Calculations on ZnTi2N (space group Cmcm, No. 63) with HISS yield a calculated band-gap energy of 0.0 eV.

With DFT (PBEsol), we obtain for MoNbN2 (space group Pmc2_1, No. 26) a calculated band-gap energy of 0.0 eV.

With r2SCAN meta-GGA, we obtain for Ag2PS4 (space group I-42m, No. 121) a calculated band-gap energy of 0.0 eV.

Calculations on BiMgO3 (space group R-3, No. 148) (+1% biaxial strain in the (10-10) plane) with HISS yield a calculated band-gap energy of 2.6 eV.

Calculations on AlGaB2N4 (space group Pm, No. 6) with GW (G0W0 from r2SCAN) yield a calculated band-gap energy of 5.3 eV.

With HSEsol, we obtain for Ga2Hf2La (space group I4/mmm, No. 139) a calculated band-gap energy of 0.0 eV.

With PBEsol+DMFT, we obtain for VHf2C (space group P6_3/mmc, No. 194) a calculated band-gap energy of 0.0 eV.

Calculations on CuNiZrSi2 (space group I-4m2, No. 119) (-2.4% uniaxial strain along [100]) with SOGGA yield a calculated band-gap energy of 0.0 eV.

Calculations on TaNbPt2Pd8 (space group C2/m) (+4.5% uniaxial strain along [100], other dimensions held) with HSE06 hybrid DFT yield a calculated band-gap energy of 0.0 eV.

With HSE06 hybrid DFT, we obtain for PtNb (space group Pmma, No. 51) (+3.6% shear strain between [010] and [001]) a calculated band-gap energy of 0.0 eV. Experimentally, unstrained PtNb (phase not stated) has a band gap of 0 eV (a metal, no gap).

With r2SCAN+D3(BJ), we obtain for GaInB2N4 (space group I-42m, No. 121) a calculated band-gap energy of 2.4 eV.

Calculations on Rb2ThAu2Te4 (space group C2/m) with r2SCAN+SOC yield a calculated band-gap energy of 1.1 eV.